First-principles data

At the MACE-MPA-0 (machine-learned potential) level, IrPdGe (iridium palladium germanide) in P4/nmm, tetragonal shows a lowest optical phonon at the zone centre (negative if imaginary) of 35.77 cm⁻¹.
At the LDA level, the (10$\bar{1}$0) facet of NiSn$_3$ intermetallic in P6$_3$/m, hexagonal (12.2 Å thick) shows a surface energy of 0.55 J/m².